Computed values

| formula | case | theory | remark | ⁶⁷Zn quadrupolar coupling constant C_Q [MHz] | quadrupolar asymmetry |
|---|---|---|---|---|---|
| amorphous-phase InGaZnO₄ | Zn atom (bonded to 4 O; 2.52 Å from the defect) at an O vacancy (charge +2; the missing O was bonded to 2 In, 1 Ga and 1 Zn; nearest metals In at 2.3 Å, In at 2.3 Å, Zn at 2.5 Å, Ga at 2.9 Å and Ga at 3.2 Å) | r2SCAN meta-GGA | such values missed their lab check; a learned potential made the glass | -35.8 | 0.68 |